Calculated properties

We ran r2SCAN+rVV10 on Ag2MgAsSe4 (I-4) and found that its electrons per atom (filled shells, Ag 4d) is 9.8, its band centre from the Fermi level (filled shells, Ag 4d) is -3.90 eV, its electrons per atom (filled shells, As 4s) is 1.8, its band centre from the Fermi level (filled shells, As 4s) is -11.75 eV, its electrons per atom (filled shells, As 4p) is 2.7 and its electrons per atom (filled shells, Se 4p) is 4.8.